Calculated properties

Hf1 N3 Ta1 W1 in #156 / WC / V/N 10.7 Å³/atom
In1 Sn2 Te4 in #10 / r²SCAN / heat of formation -0.24 eV/atom